Q: What does r2SCAN give for CoVSiGe (P21/m, No. 11) (superlattice, 2/2 stacking)?
A: The Ge–neighbour distance averaged over the 4 closest atoms is 2.441 Å and the Si–neighbour distance averaged over the 4 closest atoms is 2.367 Å.

Q: What does r2SCAN give for scheelite ZrGeO4 (remark: doubtful: two programs disagree under PBEsol)?
A: The Ge–neighbour distance averaged over the 4 closest atoms is 1.775 Å.

Task: estimate the HSE06 result for ordered ZnSi0.5Ge0.5PSb (P1, No. 1) (superlattice, 1/1 stacking).
Answer: Ge–neighbour distance averaged over the 4 closest atoms 2.491 Å

Q: What does r2SCAN give for ordered LaZr0.5Ti0.5Si0.5Ge0.5 (P222, No. 16) (superlattice, 2/2 stacking)?
A: The Ge–neighbour distance averaged over the 4 closest atoms is 2.807 Å.

Task: estimate the r2SCAN result for Co2ZrLaSiGe (P2/m, No. 10) (superlattice, 1/1 stacking).
Answer: Ge–neighbour distance averaged over the 4 closest atoms 2.532 Å and Si–neighbour distance averaged over the 4 closest atoms 2.454 Å